[HSE06] Mg5Y(10-10) surface (R32, #155), film 6.4 angstroms in thickness: calculated bandgap energy = 0.0 eV
[r²SCAN] CoNi2B (Cmcm), (110) surface, 5.2 Å film: calculated bandgap energy = 0.0 eV
[HSE12+SOC] SrInClBr2(010) surface (P21/m, #11), film 9.4 angstroms in thickness: calculated bandgap energy = 4.5 eV
[HISS] BaV2F12 (P1, #1), free-standing 2D crystal, 2 monolayers: calculated bandgap energy = 5.8 eV